Computed values

We ran r2SCAN meta-GGA on SrInRuO5 in P-1 and found that its E_f is -1.86 eV per atom.

We ran r²SCAN+U on YMnO2(BO3) in P-1 and found that its E_f is -2.82 eV per atom.

We ran r2SCAN meta-GGA on monoclinic PtFeSi2 in P2_1/m and found that its E_f is -0.49 eV per atom.

We ran r2SCAN meta-GGA on hexagonal VHf2N4 in P6_3/mmc and found that its E_f is -1.57 eV per atom.

When monoclinic Nb7C2 in P2_1 is calculated with r2SCAN meta-GGA, the E_f is -0.24 eV per atom.

When NiTiSiO5 in P1 is calculated with r²SCAN+U, the E_f is -2.68 eV per atom.

We ran r²SCAN+rVV10 on triclinic MoCs10As14O3SI2 in P1 and found that its E_f is -0.99 eV per atom.

When tetragonal Tc2MnCaO6 in P4_2/nmc is calculated with r²SCAN+U, the E_f is -2.19 eV per atom.

We ran r2SCAN meta-GGA on Au2Al3Si5 in P-3m1 and found that its E_f is -0.16 eV per atom.

When monoclinic VFeLa2O6 in C2/m is calculated with r²SCAN+U, the E_f is -3.03 eV per atom.

We ran r²SCAN+rVV10 on monoclinic PbZnO4H2 in P2_1/c and found that its E_f is -1.23 eV per atom.

We ran r²SCAN+U on tetragonal VCuLi2O4 in I-42m and found that its E_f is -2.09 eV per atom.

We ran r2SCAN meta-GGA on orthorhombic Zr3C in Pnma and found that its E_f is -0.47 eV per atom.

When In2Te5(I) is calculated with r²SCAN+rVV10, the E_f is -0.31 eV per atom. In the lab, In2Te5 (phase not stated) shows a formation enthalpy of -45.8 kcal/mol, or -0.284 eV/atom (298 K).

We ran r2SCAN meta-GGA on tetragonal Cs2CI in I-42d and found that its E_f is -0.79 eV per atom.

When orthorhombic Sn2Ga2Ti in Cmmm (non-spin-polarized) is calculated with r2SCAN meta-GGA, the E_f is -0.15 eV per atom.

When cubic Mg9Bi2Te6 in I2_13 is calculated with r²SCAN+rVV10, the E_f is -0.68 eV per atom.

We ran r²SCAN+rVV10 on monoclinic SnCu2O5 in P2_1/c and found that its E_f is -1.00 eV per atom.

When monoclinic Al9Fe21O40 in C2 is calculated with r²SCAN+U, the E_f is -2.18 eV per atom.

We ran r²SCAN+rVV10 on Ag3Sn5Bi2 in Cmmm and found that its E_f is 0.07 eV per atom.

We ran r2SCAN meta-GGA on monoclinic NbMg in P2_1/m and found that its E_f is 0.03 eV per atom.

We ran r2SCAN meta-GGA on orthorhombic WSr3P4 in Pnma and found that its E_f is -1.02 eV per atom.

When trigonal WInBiSe5 in P3 is calculated with r²SCAN+rVV10, the E_f is -0.53 eV per atom.

When Sr2LaScO5 in P21212 is calculated with r2SCAN meta-GGA, the E_f is -3.41 eV per atom.

We ran r2SCAN meta-GGA on orthorhombic Ti3B2 in Cmmm and found that its E_f is -0.60 eV per atom.

When monoclinic Sc2NiSe5 in Cm is calculated with r²SCAN+rVV10, the E_f is -1.30 eV per atom.

We ran r2SCAN meta-GGA on orthorhombic PdVSi in Pnma and found that its E_f is -0.58 eV per atom.

We ran r²SCAN+rVV10 on cubic PdMgTe in P-43m and found that its E_f is -0.69 eV per atom.

We ran r²SCANh on Li7Mg7AlP8 in F-43m and found that its E_f is -0.90 eV per atom.

We ran r²SCAN+rVV10 on orthorhombic In2FeSiSe6 in P2_12_12 and found that its E_f is -0.55 eV per atom.

We ran r2SCAN meta-GGA on CaMg3Nb5 in Cm and found that its E_f is 0.01 eV per atom.

When monoclinic Y7Ge in P2_1/c is calculated with r2SCAN meta-GGA, the E_f is -0.27 eV per atom.